Calculated properties

(101) AlBeMg14 surface (space group P4/mmm, #123); RPBE; chlorine adsorption energy calculated with the RPBE functional -1.71 eV; ΔE_OH* (RPBE) -1.56 eV; RPBE adsorption energy difference ΔE_Cl − ΔE_OH -0.15 eV
(110) ZnReHf2 surface (space group Fm-3m, #225); RPBE; chlorine adsorption energy calculated with the RPBE functional -2.12 eV; ΔE_OH* (RPBE) -1.83 eV; RPBE adsorption energy difference ΔE_Cl − ΔE_OH -0.29 eV
Co5Ga4Bi2 (space group C2/m), (001) surface, slab: large; RPBE; chlorine adsorption energy calculated with the RPBE functional -0.01 eV
Mg2Zr3Zn2 (space group I4/mmm), (001) surface; RPBE; chlorine adsorption energy calculated with the RPBE functional -1.87 eV; ΔE_OH* (RPBE) -1.19 eV; RPBE adsorption energy difference ΔE_Cl − ΔE_OH -0.68 eV